First-principles data

Within DFT-r2SCAN, NiPd$_{4}$Ru$_{4}$ (space group I4/mmm) (remark: doubtful: two programs disagree under PBEsol) is found to have an extinction coefficient at 589 nm of 5.810.